Calculated properties

| formula | system | method | remark | isotropic hyperfine parameter a(⁶⁹Ga) [MHz] | dipolar hyperfine coupling T(⁶⁹Ga) (A∥ = A_iso + 2T) [MHz] |
|---|---|---|---|---|---|
| GaN | interstitial Ir atom (Ir_i), charge 0, spin 1/2, about Cs symmetry, nucleus: Ga with 2 N at 1.85 to 1.88 Å and 1 Ir at 2.21 Å, 2.21 Å from the atom with the most spin | r2SCAN on HSE06 geometries | the isotropic part lacks core polarization; in a test radical the isotropic part was over 25% off the all-electron value | -18.1 | 1.00 |